Simulation summary

Task: estimate the ωB97M-V//ωB97X-D3(BJ) result for gaseous ZrO(OH) (name: hydroxooxozirconium).
Answer: zirconium 5s content of the orbital vacated by vertical electron removal 63 %, zirconium 4d content of the orbital vacated by vertical electron removal 26 %, fraction of the vertically ionized orbital outside the occupied free-atom shells 8 % and r_rms (ionized orbital, vertical ionization) 1.9 Å